- RbLi3(NO3)4 in R32: r2SCAN shifted to the HSE06 gap RI at 589 nm (polarization ⊥ c) 1.74, refractive index along the c axis at 589 nm 1.44
- RaZn(CO3)F2 in P63/m: r2SCAN n-type DOS effective mass 0.49 m_e, N_c at room temperature 8.7e+18 per cm³, energy distance from the lowest conduction band to the next 0.59 eV, hole effective mass 36 m_e, m_h* (DOS) 31 m_e, effective density of states for holes at room temperature 4.4e+21 per cm³
- K2PuSnBr8 in P2/m: r2SCAN+rVV10 hole effective mass along [010] 2.0 m_e, hole effective mass at 5° from [101] 4.2 m_e, effective hole mass m_h parallel to [10−1] 19 m_e
- V4Co5As5 in I-4: r2SCAN + SOC valence-band spin splitting Δ_v 0.00 meV, SOC-induced conduction-band spin splitting 0.00 meV
- La4CoIn3 in P4/mmm: r2SCAN formation energy per atom -0.46 eV/atom
- ScNi2Sn3 in I4/mmm: r2SCAN Im ε_inter at ħω = 3 eV 15, Im ε_inter at ħω = 5 eV 8.5
- Y2Zn2Sn in Cmmm: r2SCAN Zn–Zn nearest-neighbor distance 2.54 Å, closest Zn–Sn contact distance 2.83 Å, closest Y–Zn contact distance 2.98 Å
- CuMg30MnO32 in P4/mmm: r2SCAN+U bulk modulus B_0 167 GPa
- Rb2TiIBr5 in I4mm: r2SCAN+rVV10 effective mass of conduction electrons within the a–b plane 3.3 m_e, c-axis electron effective mass 1.9 m_e
- BaNiNp2S4 in Cmcm: r2SCAN magnetic moment 1.00 μB per atom
- FrCl in Fm-3m: HSE06 calculated electronic band gap 5.51 eV
- La3AuO6 in P2/m: r2SCAN hole mass 3° off the c-axis 1.2 m_e, hole effective mass along [010] 1.6 m_e, hole effective mass at 3° from the a* axis 13 m_e